Simulation summary

Cd5Se4S [P3m1] | DFT-HSE06 | theoretical bandgap 1.6 eV
MgZnSnO4 [Imma] | r²SCANh | theoretical bandgap 3.8 eV
Cu2BeSiTe4 [I-42m] | DFT-HSE06 | theoretical bandgap 0.8 eV
RbGdSe2 [R-3m] | DFT-HSE06 | theoretical bandgap 2.8 eV